DFT results

Formula, Method, Remark, Result
tetragonal CaWO4(001)/monoclinic Sr2B2O5(001) junction, r²SCAN+rVV10, -, work of separation per unit area 0.78 J/m^2; shortest film–substrate distance 2.21 Å; interfacial dipole 1.23 eV
cubic CaF2(110)/cubic La2Zr2O7(110) junction, r²SCAN+rVV10, -, work of separation per unit area 1.10 J/m^2; shortest film–substrate distance 2.25 Å; interfacial dipole -0.26 eV
Sc(0001) in contact with fluorite-structured CaF2(110), r²SCAN+rVV10, this method failed a lab check: a work of adhesion's change between two substrates, interface separation energy 0.97 J/m^2; metal–substrate work of adhesion Wa (not exceeding 2σ_metal) 0.97 J/m^2; wetting angle θ 111 degrees
La(111) on WB(110) (α-MoB structure), r²SCAN+rVV10, -, interface separation energy 3.12 J/m^2; metal–substrate work of adhesion Wa (not exceeding 2σ_metal) 1.70 J/m^2; wetting angle θ 0 degrees; interfacial distance 2.26 Å